Calculated properties

Compound & Space group & Functional & Result \\
\hline
LiNb$_{2}$S$_{4}$ & P-3m1, No. 164 & r2SCAN & volumetric mass density 4.29 g/cm³; decomposition energy (negative if stable) 29 meV atom⁻¹; cohesive energy (E$_{coh}$) 5.14 eV per atom; density of states at the Fermi energy 0.40 per eV per atom \\
RbAl2PS6 & I422 & r2SCAN & computed electronic band gap 3.26 eV \\
Cs2Se3 & Cmc21 & r2SCAN & formation energy from the elements -1.00 eV per atom \\
PbSnO3 & Pnma & r2SCAN & formation energy from the elements -1.55 eV per atom \\